formula & space group & case & theory & remark & result \\
\hline
an extra Ag atom in amorphous SiOCN with 11% H & - & charge -1, Fermi level at mid-gap, mean over cells' lowest sites & DD-PBE0 on r²SCAN geometries & not checked against measurements; the glass is a bond-switching model & solution energy relative to an isolated Ag atom 0.26 eV \\
cubic ZnTe & - & substitutional phosphorus on the zinc site (P_Zn), defect charge +1, concentration 1e20 cm⁻³, carrier-phonon scattering not included & HSE06 (partly with r²SCAN force constants) + T-matrix and Boltzmann transport & the same calculation in r2SCAN missed its lab check on dopants that give free carriers; the defect's scattering is probably a little low; from a small supercell, whose images affect the defect strongly & mean phonon scattering rate at 0.5 THz due solely to defect-induced IFC changes 3.3 ns⁻¹; mean phonon scattering rate at 1 THz due solely to defect-induced IFC changes 220 ns⁻¹; mean phonon scattering rate at 1.5 THz due solely to defect-induced IFC changes 64 ns⁻¹; mean phonon scattering rate at 2 THz due solely to defect-induced IFC changes 42 ns⁻¹ \\
amorphous oxide of Ga and Zn in the atomic ratio 1:5 & - & O atom (bonded to 4 Zn; 2.93 Å from the defect) at an O vacancy (charge 0; the missing O was bonded to 4 Zn; nearest metals Zn at 1.3 Å, Zn at 1.7 Å, Zn at 1.8 Å, Zn at 2.9 Å and Zn at 3.5 Å) & DFT-r2SCAN & such values missed their lab check; a learned potential made the glass & electric quadrupole coupling constant C_Q of the O-17 nucleus 1.11 MHz; electric field gradient asymmetry parameter 0.18 \\
monoclinic HfO2 & No. 14 & nitrogen–niobium complex (N_O–Nb_Hf), net charge 0, at the O lattice position having 4 Hf atoms 2.14 to 2.25 Å away & DFT-r2SCAN & such values missed their lab check & initial-state ΔE_B(O 1s) w.r.t. perfect crystal (avg. of 2 atoms at r = 2.2 Å from defect center, lower-valued of 2 site types at this r) 0.07 eV; initial-state O 1s core-level binding energy shift relative to the pristine crystal for an atom 2.2 Å from the defect center (higher value of 2 inequivalent site types at that distance) 0.34 eV; O 1s binding energy shift relative to defect-free bulk in the initial-state approximation (single atom 2.6 Å from the defect centre) 0.43 eV; O 1s binding energy shift relative to defect-free bulk in the initial-state approximation (single atom 2.7 Å from the defect centre) 0.21 eV; O 1s binding energy shift relative to defect-free bulk in the initial-state approximation (single atom 3.1 Å from the defect centre) 0.02 eV; O 1s binding energy shift relative to defect-free bulk in the initial-state approximation (single atom 3.2 Å from the defect centre) -0.01 eV \\
orthorhombic Sb2Se3 & - & copper interstitial (Cu_i), optimal growth conditions for doping, Cu at -0.02 eV on a chemical-potential scale where the pure element is 0 & r²SCAN+rVV10 with HSE06 band edges & a lower state may be missing; not checked against measurements & E_form at the VBM (q = +3) -0.67 eV; E_form at the VBM (q = +2) -0.30 eV; E_form at the VBM (q = +1) -0.50 eV; E_form at the VBM (q = -1) 1.78 eV; formation energy with the Fermi level at midgap 0.20 eV \\
4H-SiC & - & substitutional iron on the silicon site (Fe_Si), 4H polytype, hexagonal silicon site, q = +2, 2 unpaired spins & DFT-r2SCAN & - & separation between the iron atom and each of its 4 nearest carbon atoms 1.89 Å; Fe–C stretching force constant for the 4 nearest C neighbors 9.1 eV/Å² \\
rhombohedral LaAlO3 & No. 167 & silicon–hydrogen complex (Si_Al–H_i), lowest-energy configuration for each charge state & DFT-HSE06 & rough, as the host's stress is far from linear; not checked against measurements & relaxation volume of the defect with charge 0 3.7 Å^3; slope of the defect formation energy versus biaxial strain in the (001) plane (tensile positive) for charge state 0 -101 meV/%; minimum ∂E_form/∂ε over orientations, uniaxial tension along [100] with lateral relaxation, charge state 0 -233 meV/%; strain sensitivity of the defect formation energy under [100] uniaxial tensile stress, signed maximum over orientations (q = 0) 112 meV/% \\
gaseous HfF4(C2H4) & - & name: (ethylene)tetrafluorohafnium & binary-encounter-Bethe (BEB) theory on G0W0 levels//ωB97X-D3(BJ) & not checked against measurements & Maxwellian electron-impact ionization rate coefficient at T_e = 2 eV 6.9e-17 m³/s; Maxwellian electron-impact ionization rate coefficient at T_e = 3 eV 9.4e-16 m³/s; Maxwellian electron-impact ionization rate coefficient at T_e = 5 eV 9.2e-15 m³/s; Maxwellian electron-impact ionization rate coefficient at T_e = 10 eV 6.5e-14 m³/s \\
wurtzite AlN & No. 186 & hafnium–zinc complex (Hf_Al–Zn_Al), charge -1, spin 1/2, about Cs symmetry, nucleus: Al with 4 N at 1.87 to 1.90 Å, 5.28 Å from the atom with the most spin & PBEsol on HSE06 geometries & rough, as it's sensitive to the k-mesh; the isotropic part lacks core polarization & ²⁷Al isotropic hyperfine coupling constant 26.7 MHz; b(²⁷Al) = (A_∥ − A_iso)/2 0.75 MHz \\
H-terminated Ge(111) (one H per surface Ge atom) & - & etch step (*Ge)SiBr3 + HF(g) + H2O(g) → *GeH + H2O(g) + SiBr3F(g) (HF breaking the last Si-Ge back bond, with H2O as the proton's relay), simulation cell of 1.25 nm² & rev-vdW-DF2//r²SCAN+rVV10 & r2SCAN+rVV10 missed its lab check on barriers; a higher saddle may lie on the way; the saddle covers only a later part of the step; the saddle covers only part of the step & backward activation energy E_a,b (adsorbed products as reference) 1.78 eV \\
bare Cu(100) & - & reaction H2O → OH* + H* (dissociative adsorption), 1.01 nm² cell & RPBE//r²SCAN+rVV10 & not checked against measurements & adsorption energy before reaction (negative if bound) 0.00 eV; E_rxn (product vs. separated reactants) 0.23 eV; product energy referenced to the separated reactants, at the energetically preferred site found 0.23 eV \\
bare Rh(111) surface & - & ordered monolayer of the alcohol C18H38O (R-OH → RO* + ½ H2, R = octadecyl), Γ = 4.6 molecules nm⁻², 2/cell & rev-vdW-DF2 & this kind of calculation missed its lab check; such tilts were far too large & average inclination of the tails to the substrate normal 37 ° \\
N2H4 on Ru(0001) with 5.9 preadsorbed C2H5 per nm² & - & in-plane cell area 1.02 nm² & rev-vdW-DF2 & this method missed its lab check on clean surfaces & E_ad (negative = bound) -0.52 eV; ΔΔE_ads vs. clean surface (positive = weaker binding) 1.22 eV \\
atomic Al adsorbed on Al/Ir-terminated IrAl(110) precovered with 9.8 Al per nm² & - & in-plane cell area 1.02 nm² & optB88-vdW//rev-vdW-DF2 & the same calculation in rev-vdW-DF2 missed its lab check on clean surfaces; the search may have missed a lower arrangement of the layer & E_f vs. bulk Al -0.14 eV; ΔΔE_ads vs. clean surface (positive = weaker binding) 0.78 eV \\
amorphous In-Zn oxide (In:Zn = 2:1) & - & O atom (bonded to 3 In and 1 Zn at 1.96 to 2.30 Å), defect-free, quenched sample 5 & HSE06 on r²SCAN geometries & such values missed their lab check; a learned potential made the glass; the sign means little, as η is near 1 & electric quadrupole coupling constant C_Q of the O-17 nucleus 1.81 MHz \\
aqueous-phase scission of the silicon–germanium bond in Si(OH)3-Ge(GeH3)3 (a molecular model for SiGe) by the OH⁻ ion & - & microsolvated by 3 extra waters, 1 mol/L etchant, associative route & LC-ωPBE-D3(BJ)/SMD//B3LYP-D4 & this method missed its lab check; ωB97M-V's barriers for Ge and SiGe are far above those from measured etch rates & Gibbs free energy barrier at 25 °C (largest rise from the reactants or any preceding minimum) 53.4 kJ/mol; lg(k/s⁻¹) per bond from Eyring theory at 25 °C and c(etchant) = 1 mol/L 3.4 \\
orthorhombic GeSe & - & substitutional nickel on the germanium site (Ni_Ge) & DFT-HSE06 & this method missed its lab check on levels & classical ΔE_b for nonradiative electron capture at charge 0 0.30 eV \\
CoSi2 & Fm-3m & dissolved Be, rich limits set by the pure elements or spontaneous vacancies, ignoring other compounds & DFT-r2SCAN & this method missed its lab check; this route is in doubt & Q (V_Si mechanism, equilibrium, Co-rich, from the most stable site) 3.38 eV; Si-rich equilibrium activation enthalpy of diffusion via V_Si, with its most stable site as the zero of energy 5.15 eV \\
amorphous indium gallium zinc oxide with an atomic ratio of In:Ga:Zn = 3:2:1 & - & Ga atom (bonded to 5 O; 3.48 Å from the defect) at an O vacancy with one H 2.3 Å away (charge -1; as H on metal; the missing O was bonded to 2 In and 2 Ga; the metals nearest to the vacant site are In at 1.8 Å, Ga at 2.2 Å, In at 2.4 Å, Ga at 2.4 Å and In at 2.8 Å) & HSE06 on r²SCAN geometries & such values missed their lab check; a learned potential made the glass; metals trap two of the electrons, and in HSE06 such forms are almost never as stable as charge +1; the sign means little, as η is near 1 & NQCC C_Q for Ga-71 -20.7 MHz \\
Mg_Hf in the Ru(0001)/a-HfO2/Ru(0001) stack & - & interface #1, 2.9 Å from the electrode's outermost atomic layer, first shell of 5 O and 3 Ru, 10.5×10¹³/cm² & DFT-PBEsol & one site in one model; includes a wider rearrangement of the stack; another form of the defect shifts it differently; only its sign was checked against measurements & change in the barrier to electrons at the gate electrode (positive when the effective work function goes up) 0.47 eV \\
gas-phase abstraction Rh(EtCp)(chd) + Br → Rh(cyclo[C(CH2CH2)CHCHCHCH])(chd) + HBr & - & chd: 1,3-cyclohexadiene & collision-limit rate theory on PBE0-D3(BJ)//ωB97X-D3(BJ) & not checked against measurements; no saddle was found, and the real rate may be far lower & common logarithm of an upper bound on the second-order rate coefficient in cm³ molecule⁻¹ s⁻¹ at 100 °C in the infinite-pressure limit -14.9; common logarithm of an upper bound on the second-order rate coefficient in cm³ molecule⁻¹ s⁻¹ at 200 °C in the infinite-pressure limit -13.3; common logarithm of an upper bound on the second-order rate coefficient in cm³ molecule⁻¹ s⁻¹ at 300 °C in the infinite-pressure limit -12.2; common logarithm of an upper bound on the second-order rate coefficient in cm³ molecule⁻¹ s⁻¹ at 400 °C in the infinite-pressure limit -11.5 \\
individual germanium atom on a bare (0001)-oriented alpha-Al2O3 substrate & - & - & DFT-PBEsol & the same calculation in r2SCAN+rVV10 missed its lab check on barriers & lowest hopping diffusion barrier 0.379 eV \\
zincite (ZnO) & - & substitutional cobalt on the zinc site (Co_Zn), q = +1, 4 unpaired spins & DFT-r2SCAN & - & Co displacement from the ideal lattice site 0.02 Å \\
polar orthorhombic (Pca21) HfO2 with In on 6.25% of the cation sites and compensating vacancies on 1.56% of the O sites & - & clamped to the polar phase's (001) plane at 0% biaxial strain, in its own lowest orientation, one quasi-random Hf30In2O63 cell & HSE06 on r²SCAN+rVV10 geometries & not checked against measurements & ΔE_HOMO relative to the polar Pca2_1 film, aligned at the anions 0.00 eV; conduction-band-minimum shift from the polar Pca21 film's value, anion-aligned 0.00 eV \\